Formula & System & Method & Remark & Energy to segregate from a substitutional site in bulk TiSi$_{2}$ to the Ru fracture surface (negative if bound) [eV] \\
\hline
substitutional P on a Ti site at the C54 TiSi$_{2}$(001)/Ru(0001) coincidence interface & one solute atom every 0.79 nm², ruthenium strained 2% and 1.4% to fit a 1:3 ratio of surface cells at 29.9° rotation, in the setting with a shortest and c longest & r²SCAN & not checked against measurements; an idealized interface, with no sites tried inside the Ru; the conductor would break within itself first & -5.39 \\